Simulation summary

Calculations on the (100) surface of NbIr2Cu in I4/mmm (3.9 Å film) with vdW-DF3-opt1 yield a work function of 5.20 eV.